Calculated properties

orthorhombic AlGaTi₂ (Cmmm, #65)
functional: DFT-PBEsol
remark: doubtful: it includes the strain energy of another functional's geometry
formation energy per atom: -0.46 eV/atom

rock salt yttrium monosulfide (Fm3̄m, #225)
functional: optB88-vdW
formation energy per atom: -2.36 eV/atom

monoclinic MnCdTe₂ (Cm, #8)
functional: DFT-r2SCAN
formation energy per atom: -0.58 eV/atom

orthorhombic Ni₆Co₃Fe₂Mn (Pmm2, #25)
functional: MACE-MPA-0 (machine-learned potential)
formation energy per atom: -0.06 eV/atom

TmMn6Ga2Sn4 (P6/mmm)
functional: DFT-PBE
formation energy per atom: -0.15 eV/atom

monoclinic Al₃InNAs₃ (Cm, #8)
functional: optB88-vdW
remark: doubtful: it includes the strain energy of another functional's geometry
formation energy per atom: -0.41 eV/atom

tetragonal InFeGdO₄ (I4mm, #107)
functional: DFT-PBEsol
formation energy per atom: -1.99 eV/atom

rhombohedral Mo₂Hf₂CN₃ (R3̄m, #166)
functional: optB88-vdW
remark: doubtful: it includes the strain energy of another functional's geometry
formation energy per atom: -0.96 eV/atom